* Rh2HfMg [No. 123]: r²SCAN first-neighbor distance r(Hf–Rh) 2.74 Å, first-neighbor distance r(Mg–Rh) 2.74 Å